formula & space group & case & functional & work function [eV] & expt. \\
\hline
HfZn3 & Cmcm & (010) surface & DFT-r2SCAN & 4.56 & - \\
hexagonal MgVMo3N6 & P-6c2 & (11-24) surface plane & DFT-r2SCAN & 3.92 & - \\
hexagonal MoAl5 & P6322 & (10-10) surface plane & DFT-r2SCAN & 4.24 & - \\
tetragonal ordered W0.8Mo0.2 & I4/m & (231) surface plane & DFT-r2SCAN & 4.31 & - \\
orthorhombic MnPdPt & Pmmm & (211) surface plane & DFT-r2SCAN & 4.62 & - \\
monoclinic Ge & P21 & (100) surface plane & DFT-r2SCAN & 4.44 & Ge (diamond, Fd-3m): work function 5 eV \\
orthorhombic ThMnSi2 & Cmcm & (010) surface plane & DFT-r2SCAN & 4.65 & - \\
monoclinic MnFeB & C2/m & (110) surface plane & DFT-r2SCAN & 4.81 & - \\
tetragonal Ni5Pd2Cu & P4/mmm & (104) surface plane & DFT-PBEsol & 5.16 & - \\
tetragonal BaB6O & P4/mmm & (113) surface plane & DFT-r2SCAN & 4.02 & - \\
hexagonal Ti2MnSb3 & P63/mmc & (10-16) surface plane & DFT-r2SCAN & 4.33 & - \\
cubic TiCo2As & Fm-3m & (111) surface plane & DFT-r2SCAN & 4.69 & - \\